{"formula": "one carbon atom introduced into the amorphous Ti35Si22N43 structure", "case": "averaged over supercells, no ZPE correction", "xc": "r²SCAN", "remark": "not checked against measurements; a most stable site has a host atom moved to another place, and a lower one may have been missed; a site's energy may be too low, if the glass itself settled; a cell of the glass isn't fully settled; the settled glass's own saddles weren't calculated, which makes the barrier unsure; for H in metallic glasses such barriers are mostly above the measured ones; a learned potential made the glass", "activation energy of diffusion [eV]": 2.71}